DFT results

r²SCAN+rVV10 gives C2H6N8O3Pb (P21/c) an electric field gradient (EFG) Vzz at lead nuclei of -8.11 ×10²¹ V/m² and an EFG asymmetry (Pb) of 0.86.
r²SCAN+rVV10 gives BaAg2SiTe3Se (Cm) a mean energy of the filled tellurium 5s states measured from the valence band edge of -11.71 eV, a 5p orbital population per Te atom (occupied states) of 4.7, a mean energy of the filled tellurium 5p states measured from the valence band edge of -3.18 eV, a 4p orbital population per Se atom (occupied states) of 4.8 and a mean energy of the filled selenium 4p states measured from the valence band edge of -3.59 eV.
r²SCAN+U predicts that PaPuMoO6 (P-31c) has a spontaneous magnetization of 0.63 T.
r2SCAN gives Ta6NbIr (Cmmm) an elastic tensor component C11 of 322 GPa, an elastic tensor component C12 of 169 GPa, an elastic tensor component C13 of 171 GPa, an elastic tensor component C22 of 308 GPa, an elastic tensor component C23 of 195 GPa and an elastic tensor component C33 of 277 GPa.